DFT results

## K4CaCe3S8 (space group R-3m, rhombohedral)
r²SCAN+rVV10 results
number of electrons in occupied 3p states per K atom: 6.0
mean energy of the filled potassium 3p states measured from the Fermi level: -13.89 eV
number of electrons in occupied 5d states per Ce atom: 1.9
number of electrons in occupied 4f states per Ce atom: 1.1
mean energy of the filled cerium 4f states measured from the Fermi level: -0.74 eV
number of electrons in occupied 3p states per S atom: 4.9